Calculated properties

pristine ruthenium (0001) substrate, intact adsorbed BuNH2, adsorption density 0.99 nm⁻²
functional: r2SCAN on r2SCAN+rVV10 geometries
surface work function in the presence of the adsorbate: 3.79 eV

pristine molybdenum (110) substrate, intact adsorbed GaEt3, adsorption density 0.89 nm⁻²
functional: r2SCAN on r2SCAN+rVV10 geometries
remark: at best metastable, as a reacted form is lower
surface work function in the presence of the adsorbate: 3.82 eV

bare NiSi(010), in the setting Pnma, whose b is the shortest axis, reacted Ni(CO)4 (split into C3NiO3 (on Ni and Si) and CO (on Ni)), coverage 0.89 per nm²
functional: r2SCAN on r2SCAN+rVV10 geometries
remark: the thin slab distorts; the surface is metastable, as it has a lower form; other products may be lower
surface work function in the presence of the adsorbate: 5.01 eV

uncovered, distorted (100) face of TaN in its cubic phase, reacted CO (turned into CNO (with N from the slab, on Ta)), adsorption density 0.65 nm⁻²
functional: r2SCAN on r2SCAN+rVV10 geometries
remark: the thin slab distorts; the surface is metastable, as it has a lower form; includes a rearrangement of the slab; other products may be lower
surface work function in the presence of the adsorbate: 3.52 eV

bare NiAl(110), reacted GeCl4 (split into Cl3Ge (on Al and Ni) and Cl (on Al and Ni)), coverage 1.08 per nm²
functional: r2SCAN on r2SCAN+rVV10 geometries
remark: other products may be lower
surface work function in the presence of the adsorbate: 5.13 eV

clean C54-TiSi2(001), intact adsorbed C2H6, adsorption density 0.64 nm⁻²
functional: r2SCAN on r2SCAN+rVV10 geometries
remark: the thin slab distorts; the surface is metastable, as it has a lower form
surface work function in the presence of the adsorbate: 3.53 eV

clean RuAl(110) surface, intact adsorbed MgCp2, adsorption density 1.00 nm⁻²
functional: r2SCAN on r2SCAN+rVV10 geometries
remark: partly dissociated, with a bond stretched by over 18%; at best metastable, as a reacted form is lower
surface work function in the presence of the adsorbate: 3.79 eV

clean TiN(100) surface, intact adsorbed HfBr4, adsorption density 0.86 nm⁻²
functional: r2SCAN on r2SCAN+rVV10 geometries
surface work function in the presence of the adsorbate: 3.74 eV